* SrSnTeO6 (space group P312), (11-20) surface, 10.7 Å film: SCAN+rVV10 ionisation energy 7.11 eV
* BiSb3Se4Te2 (space group Cm), two-dimensional structure, 3L: LDA (remark: doubtful) ionisation energy 5.60 eV
* Fe2Al, film, in (0001) orientation,, ~10 Å slab cut parallel to {111} of the cubic parent structure, with Mn occupying the outermost Fe sites: HSE06 computed energy band gap 0.00 eV
* Ti3VSi8 (space group C2), Al_Si center (site 5 of 6), substituted fraction x = 1/24: HSE06 energy of substitution -0.06 eV
* beryllium diphosphide (BeP2) (space group P21/c), (001) surface, 6.9 Å slab: PBEsol ionisation energy 5.15 eV
* ordered LiIn0.5Ga0.5S2 (space group I-4), Pb_Ga center, substituted fraction x = 1/4: PBEsol (remark: doubtful) M_tot per cell 0.109 μB, largest local magnetic moment (spin contribution) 0.016 μB
* Ba2IrCu (space group R3m), Ag_Cu center, substituted fraction x = 1/7: r2SCAN+SOC (remark: doubtful: it includes the strain energy of another functional's geometry) energy of substitution 0.19 eV
* NbNi2(001) surface (space group I4/mmm), 15.6 Å slab: WC (remark: doubtful: the average over energy may be far from the value at the Fermi level itself, and can even change the other way) density of states N(E) averaged over approximately EF ± 0.2 eV 0.747 states/eV per atom
* YTi2Co2 (space group I4/mmm): PBEsol (remark: without LO-TO splitting) top zone-centre optical mode 291 cm^-1
* PbSnSe2 (space group R3m), two-dimensional structure, 3L: HISS computed energy band gap 0.00 eV
* monoclinic Lu2O3 (space group C2/m), (100) surface, 11.2 Å film: HSE06 mean nearest-neighbor separation 2.176 Å, z_max − z_min of the slab's atomic positions 10.23 Å, min. internuclear distance 2.123 Å
* AgZnGa (space group P3m1), Ge_Ga center, substituted fraction x = 1/9: HSE06 (remark: doubtful) energy of substitution 0.48 eV
* NiCu5In2 (space group P4/mmm), neutral V_In center (next to 12 Cu), 32-atom cell, chemical potentials of the pure elements: PBEsol defect formation energy 1.56 eV
* tetragonal SrTiO3 (space group I4/mcm), Pt substituting for Ti, 1 in 8: PBEsol energy of substitution 8.00 eV
* CsLaSTe(11-20) surface (space group R3m), 8.9 Å slab: HISS computed energy band gap 2.97 eV
* ZrAgZn2 (space group Fm-3m): HISS density of states N(E) averaged over approximately EF ± 0.4 eV 0.335 states/eV per atom